Calculated properties

formula  symmetry  case  functional  result
Pb3Sb4O9  R3, #146  -  DFT-HSE06  net magnetic moment 0.00 μB per atom
Te2Se  P21/c, #14  temperature: 300, bands: hse06, carriers: holes, doping: 19  phonons at Γ and the response to a field (r²SCAN)  static permittivity, as AMSET was given it 17.1; polar phonon's effective energy 7 meV